Simulation summary

Q: What does r2SCAN give for monoclinic ordered Ba0.5Sr0.5O2 (C2/m)?
A: The heat of formation is -2.06 eV atom⁻¹.